Calculated properties

r2SCAN gives Na2HfSeS2 (C2/m) a CBM effective mass of 1.00 mₑ.